Computed values

tetragonal ZnBeTe2 in P-4m2, no. 115; perturbation theory (r²SCAN); electronic permittivity, as AMSET was given it 7.4